With DFT (PBEsol), we obtain for a neutral Zr vacancy in ScZrCu2 in P4/mmm (32-atom cell, from the pure elements) a formation energy E_f of 2.02 eV.